Calculations on orthorhombic Al9Cu2Y3 in Immm with DFT-r2SCAN yield a density of 4.13 g/cm³, an energy above competing phases of 26 meV/atom, a cohesive energy of 4.20 eV/atom and a states at Fermi level of 0.26 per eV per atom.
Calculations on cubic Y4C3 in I-43d with DFT-HSE06 yield a calculated least direct gap of 1.14 eV and a calculated band gap with spin-orbit coupling of 1.13 eV.
With DD-r²SCANH, we obtain for orthorhombic Ti5Sc2O13 in Cmcm a calculated band gap of 4.69 eV.
With a learned potential, on slabs that it relaxed and DFT didn't, we obtain for monoclinic HgSe in C2/c a mean surface energy of the equilibrium shape, from slabs that a learned potential relaxed and DFT didn't of 0.29 J/m², a share of the equilibrium shape on its main form of face, from slabs that a learned potential relaxed and DFT didn't of 37 %, a flatness of the equilibrium shape, from slabs that a learned potential relaxed and DFT didn't of 1.15, an elongation of the equilibrium shape, from slabs that a learned potential relaxed and DFT didn't of 1.2 and a sphericity of the equilibrium shape, from slabs that a learned potential relaxed and DFT didn't of 0.86.
With DFT-r2SCAN, we obtain for cubic Sn4Ru5Nb4 in P-43m a calculated band gap of 0.00 eV.
Calculations on a (10-10)-oriented surface of hexagonal SnCu3 in P6_3/mmc with RPBE yield an adsorption energy of O by RPBE of 1.14 eV, an adsorption energy of OOH by RPBE of 3.63 eV and an adsorption energy of O less that of OOH by RPBE of -2.49 eV.
Calculations on hexagonal LaB3N4 in P-62c with DFT-r2SCAN yield a volume of 9.2 Å³/atom.
Calculations on V36Au12C25 in P31m (compare: mixture) with DFT-PBEsol yield a band gap in PBEsol of 0.00 eV.
Calculations on Rh as a dilute alloying solute in orthorhombic HfGe in Pnma with DFT-r2SCAN yield a heat of solution of Rh of -0.41 eV, a heat of solution of Rh at saturation of 1.01 eV, a change of volume by one atom of Rh of 2.5 Å³ and a binding energy of Rh with a vacancy of 0.18 eV.
Calculations on a (10-14)-oriented surface of hexagonal MoZrC2 in P6_3/mmc with DFT-r2SCAN yield a work function of 3.80 eV.
Calculations on a (100)-oriented surface of L12 GaNi3 with DFT-r2SCAN yield a surface energy of 2.21 J/m2.
Calculations on tetragonal Ti33Ge2Si13 in I422 with DFT-r2SCAN yield a shear modulus of 93 GPa and a Young's modulus of 229 GPa.
With HSEsol, we obtain for monoclinic BiKO2 in C2/c a formation energy of -1.37 eV/atom.
Calculations on a (010)-oriented surface of orthorhombic PtSr4 in Cmce with r²SCAN+rVV10 yield a work function of 2.60 eV.
With DFT-r2SCAN, we obtain for the (100) surface of Ti4Os5Ge in C2/m a surface energy of 2.82 J/m2.
Calculations on triclinic Al35SbB12N48 in P1 with DFT-HSE06 yield a calculated band gap of 3.13 eV.